Task: estimate the r2SCAN result for Pt₂TiHfCa (space group I4̄m2).
Answer: resistivity ρ at 300 K 24.4 uOhm cm